HSE06@PBE run on AlGaInAs₃ (space group #1), neutral In-on-Ga antisite (site 2 of 2), simulation box of 24 atoms finished: computed max. energy gap near E_F = 0.920 eV, computed HOMO-LUMO gap = 0.920 eV
DFT-PBE run on Ge₅Si₉ (space group #8) finished: computed max. energy gap near E_F = 0.430 eV, computed HOMO-LUMO gap = 0.430 eV
HSEsol run on ordered Mg₀.₅Zn₀.₅O (space group #156), neutral Zn-site vacancy, simulation box of 36 atoms finished: computed max. energy gap near E_F = 2.770 eV, computed HOMO-LUMO gap = 0.061 eV, total magnetic moment per cell = 2 μ_B, largest on-site spin moment = 0.344 μ_B [experimental value: Mg0.5Zn0.5O (alloy): band gap = 4.5 eV (film)]
revPBE+D3(BJ) run on wittichenite (BiCu₃S₃), Cl atom occupying a S lattice site (site 2 of 3), substitution level 1/12 finished: computed max. energy gap near E_F = 0.253 eV, computed HOMO-LUMO gap = 0.000 eV [experimental value: undoped BiCu3S3 (P212121): optical gap = 1.4 eV (direct forbidden Tauc fit, optical absorption)]